With HSE06 on r²SCAN geometries, we obtain for the recoil ejection of SiCl from the surface of Cl-passivated Si(111) (one Cl per top-layer Si) (kick 25° from the outward normal at a random open azimuth to the group SiCl as a whole, which has 3 Si-Si bonds to the surface and whose Si lies 2.06 Å below the highest atom, 1.15 nm² cell at 0 K) (remark: the same calculation in r2SCAN missed its lab check on differences between elements' cohesive energies) a frozen-geometry removal energy E_rem of neutral SiCl of 6.22 eV.
Calculations on the recoil ejection of CH3 from the surface of amorphous SiO2 with 4.1 Si-CH3 per nm² (kick along the outward normal to the group CH3 as a whole, which has 1 C-Si bond to the surface and whose C lies 0.82 Å below the highest atom, 1.45 nm² cell at 0 K) with r2SCAN (remark: not checked against measurements; a learned potential made the glass) yield a frozen-geometry removal energy E_rem of neutral CH3 of 4.43 eV.
With PBEsol on r²SCAN geometries, we obtain for the recoil ejection of Ti from the surface of initially bare TiN(100), then modified (N replaced by O: 8.4 per nm²) (kick along the outward normal to the Ti atom, which has 2 Ti-N and 3 Ti-O bonds to the surface and lies 0.36 Å below the highest atom, 0.71 nm² cell at 0 K) (remark: not checked against measurements; the free atom's calculated spin isn't the real one's) an energy to remove a neutral Ti atom to infinity without relaxation of 8.44 eV.
With PBEsol on r²SCAN geometries, we obtain for the recoil ejection of SiH2 from the surface of hydrogen-terminated Si0.5Ge0.5 (100)-(2×1) with singly capped dimer atoms, modified by adding 0.8 × 10¹⁴ cm⁻² of HCl (kick along the outward normal to the group SiH2 as a whole, which has 2 Si-Si bonds to the surface and whose Si lies 1.84 Å below the highest atom, 1.22 nm² cell at 0 K) (remark: not checked against measurements) a frozen-geometry removal energy E_rem of neutral SiH2 of 5.11 eV.
With RPBE on r²SCAN geometries, we obtain for the recoil ejection of OH from the surface of β-Si3N4(0001) with surface densities of 6.0 nm⁻² for OH and 6.0 nm⁻² for NH (kick along the outward normal to the group OH as a whole, which has 1 O-Si bond to the surface and whose O is outermost, 1.50 nm² cell at 0 K) (remark: not checked against measurements) a frozen-geometry removal energy E_rem of neutral OH of 5.45 eV.
With PBEsol on r²SCAN geometries, we obtain for the recoil ejection of OH from the surface of hydroxylated monoclinic HfO2(-111), with 2.3 terminal OH and 2.3 bridging OH per nm² (kick along the outward normal to the group OH as a whole, which has 1 O-Hf bond to the surface and whose O lies 0.57 Å below the highest atom, 1.31 nm² cell at 0 K) (remark: not checked against measurements) a frozen-geometry removal energy E_rem of neutral OH of 6.25 eV.
Calculations on the recoil ejection of O from the surface of bare α-Al2O3(0001) (kick 25° from the outward normal at a random open azimuth to the O atom, which has 3 O-Al bonds to the surface and lies 0.14 Å below the highest atom, 1.37 nm² cell at 0 K) with HSE06 on r²SCAN geometries (remark: not checked against measurements) yield an energy to remove a neutral O atom to infinity without relaxation of 8.97 eV.